First-principles data

PbGePAs (space group R3m, #160) / rev-vdW-DF2 / volume: 25 Å³ per atom
CsK2CrF6 (space group Fm-3m, #225) / PBE+U / volume: 21 Å³ per atom